Computed values

| compound | case | method | remark | bond cleavage energy at 0 K [eV] |
|---|---|---|---|---|
| gas-phase Ga(O)H fragmenting into GaH and atomic oxygen | - | PBE0-D3(BJ)//ωB97X-D3(BJ) | not checked against measurements | 4.20 |
| gas-phase MnOBr fragmenting into MnBr and atomic oxygen | - | CCSD(T)//ωB97X-D3(BJ) | not checked against measurements | 3.94 |
| gas-phase dissociation Co(allyl)(CO) → Co(allyl) + CO | - | B2GP-PLYP-D3(BJ)//ωB97X-D3(BJ) | not checked against measurements | 2.09 |
| gas-phase dissociation HfCpF3 → HfCpF2 + F | - | B2GP-PLYP-D3(BJ)//ωB97X-D3(BJ) | not checked against measurements | 6.74 |
| the gas-phase dissociation SnClI → SnCl + I | - | ωB97M-V//ωB97X-D3(BJ) | not checked against measurements | 2.59 |
| gas-phase dissociation InMe2(dmae) → InMe(dmae) + CH3 | dmae: 2-dimethylaminoethoxo | ωB97M-V//ωB97X-D3(BJ) | not checked against measurements | 2.81 |
| gas-phase dissociation CH2=CMeCOOMe → CH3C(CH2)C(O)OCH2 + H | parent molecule: methyl methacrylate | ωB97M-V//ωB97X-D3(BJ) | not checked against measurements; a structure keeps a stray imaginary mode | 4.18 |
| removal of NH2 from gaseous NiI(NH2) to leave NiI | - | B2GP-PLYP-D3(BJ)//ωB97X-D3(BJ) | not checked against measurements | 2.33 |
| the gas-phase dissociation NbO(NH2)2 → Nb(NH2)2 + O | - | ωB97M-V//ωB97X-D3(BJ) | not checked against measurements | 7.73 |
| gas-phase dissociation AlH3(OMe2) → AlH2(OMe2) + H | - | r2SCAN-D4//ωB97X-D3(BJ) | not checked against measurements | 3.56 |
| the gas-phase dissociation SiMe(NMe2)2 → SiMe(NMe2) + NMe2 | - | ωB97M-V//ωB97X-D3(BJ) | not checked against measurements | 2.10 |
| the gas-phase dissociation dmamp → (CH3)2NCH2C(O)CH3 + CH3 | parent molecule: 1-dimethylamino-2-methyl-2-propoxyl radical | CCSD(T)//ωB97X-D3(BJ) | not checked against measurements | 0.10 |